formula, symmetry, system, theory, result
SiGe₄C₃, I-42m, +4.5% biaxial strain in the (100) plane, vdW-DF, E_strained − E_unstrained 41.86 meV/atom; average in-plane stress (σxx + σyy)/2 (tensile > 0) 8.861 GPa
CeIr3, R-3m, -0.8% uniaxial strain along [11-20], PET-OMat-S (machine-learned potential), E_strained − E_unstrained 0.757 meV/atom; longitudinal stress in uniaxial tension (+) or compression (−) -1.639 GPa
Fe₂CoGe, F-43m, "+2% biaxial strain in the (110) plane, other dimensions held", MACE-MPA-0 (machine-learned potential), E_strained − E_unstrained 13.21 meV/atom; average in-plane stress (σxx + σyy)/2 (tensile > 0) 8.435 GPa
LaYAg3Zn, Cm, -1% biaxial strain in the (100) plane, SevenNet-l3i5 (machine-learned potential), E_strained − E_unstrained 0.819 meV/atom; average in-plane stress (σxx + σyy)/2 (tensile > 0) -0.589 GPa